Calculated properties

an unsupported (001) nanosheet comprising 6 cationic layers of m-ZrO2 (P21/c) (p(2×1), clean surfaces, 2 substitutional Sm at Zr sites with 1 O vacancy per 54 Å² cell, dopants in the surface cation layer) was studied in r²SCAN+rVV10 (remark: this method missed its lab check; the doped film is only metastable with the dopants in the middle; includes a rearrangement of a face with the dopants in the middle), where its Sm segregation energy relative to the central layer of the film, negative for favorable segregation equals -0.516 eV per Sm.